1. monoclinic AgLaSrTe3 (No. 11): DFT-PBEsol calculated band-gap energy 0.69 eV
2. monoclinic Zn2Cd3Se3Te2 (No. 8): DFT-HSE06 calculated band-gap energy 1.33 eV
3. monoclinic Pt2SnTaSe8 (No. 6), 2D form, 1-layer-thick film: HSE06+D3(BJ) calculated band-gap energy 0.00 eV
4. orthorhombic W3V (No. 71): PBEsol+DMFT calculated band-gap energy 0.00 eV
5. hexagonal CuAuBa2As2(11-20) slab (No. 187), film thickness 11.0 Å: DFT-HSE06 calculated band-gap energy 0.52 eV
6. cubic AlCuCoIr(110) slab (No. 216), film thickness 4.1 Å: HSE03 calculated band-gap energy 0.00 eV
7. monoclinic Fr5Br2I3(110) slab (No. 12), film thickness 15.2 Å: HSE12 calculated band-gap energy 4.53 eV
8. rhombohedral Y2La2Ba3O9 (No. 146): AM05 calculated band-gap energy 3.27 eV
9. inverse Heusler CoFe2Si(110) slab, film thickness 7.8 Å: optB88-vdW calculated band-gap energy 0.00 eV
10. trigonal SbTeBr (No. 156), 2D form, 2 layers thick: HSE06+D3(BJ) calculated band-gap energy 0.96 eV
11. orthorhombic Ga2InAs2Sb(100) slab (No. 44), film thickness 8.4 Å: DFT-HSE06 calculated band-gap energy 1.49 eV
12. hexagonal GaPdSc(11-20) slab (No. 187), film thickness 13.1 Å: HSEsol calculated band-gap energy 0.00 eV
13. hexagonal Ga3FeLa3Ge2(10-10) slab (No. 189), film thickness 12.3 Å: DFT-HSE06 calculated band-gap energy 0.00 eV
14. AgPb2ClBr4 (C2/m), (100) surface, 11.9 Å film: HSE12 calculated band-gap energy 3.37 eV
15. hexagonal Co(10-10) slab (No. 191), film thickness 11.2 Å: DFT-HSE06 calculated band-gap energy 0.00 eV; vs expt.: bulk Co (phase not stated): band gap = 0 eV (a metal, no gap)
16. ZnLaAs2, slab cut parallel to the (100) plane, ca. 8 Å thick, in the ordered crystal's own setting, outermost Zn sites occupied by Ag: DFT-HSE06 calculated band-gap energy 0.00 eV